r2SCAN+rVV10 predicts that a free-standing (100) slab of tetragonal (P42/nmc) Hf$_{0.5}$Zr$_{0.5}$O$_{2}$ with 16 cation layers (indices in the a, b, c = 3.6, 3.6, 5.2 Å setting, Hf/Zr alternating plane by plane, adsorbate-free) (remark: the same calculation in HSE06 missed its lab check; the k-mesh can miss a band edge) has an ionisation energy (from the bulk band edge, mean of both faces) of 6.20 eV.